Calculated properties

Q: What does DFT-HSE06 give for a P vacancy near the interface of pseudomorphic In0.5Ga0.5As on InP(001) (2.3 Å into the InP from interface 1) (remark: one site in one model; shallow levels aren't counted)?
A: The stable charge state q for E_F anywhere in the In0.5Ga0.5As band gap is 1 e.

Task: estimate the DFT-r2SCAN result for As_Ga near the interface of Al2O3-capped, cation-terminated In0.5Ga0.5As(001) (3.1 Å into the In0.5Ga0.5As from interface 1, the upper cation-terminated (001) face of In0.5Ga0.5As against Al2O3, site bonded to 4 As) (remark: one site in one model; shallow levels aren't counted).
Answer: stable charge state q for E_F anywhere in the In0.5Ga0.5As band gap 1 e